DFT results

compound  symmetry  case  functional  surface energy [J/m²]
orthorhombic RbFr4Br5  Immm, no. 71  (001) face, 12.8 Å slab  r2SCAN+rVV10  0.25